DFT-HSE06 predicts that LiFeSe2 (R3m) has a computed band gap of 1.50 eV.
DFT-r2SCAN predicts that Al2 La1 Ni2 (I4/mmm) has a computed band gap of 0.00 eV.